{"compound": "calcium indium selenide (CaIn2Se4)", "space_group": "R-3m, No. 166", "system": "temperature: 300, doping: 20", "method": "r2SCAN with spin-orbit coupling", "n-type conductivity mass at 300 K and a doping level of 10²⁰ cm⁻³ [m_0]": 0.24, "peak thermoelectric power factor (PF) for electrons at 300 K with a constant relaxation time of 10 fs [μW/(cm K²)]": 1.5, "maximum n-type power factor along the best axis at 300 K (τ = 10 fs) [μW/(cm K²)]": 1.6, "conductivity effective mass at a hole concentration of 10²⁰ cm⁻³ and 300 K [m_0]": 1.07, "power factor S²σ at optimal hole doping at 300 K for a relaxation time of 10 fs [μW/(cm K²)]": 3.4, "doping-optimized p-type power factor along the most favorable axis at 300 K for a 10 fs scattering time [μW/(cm K²)]": 5.2}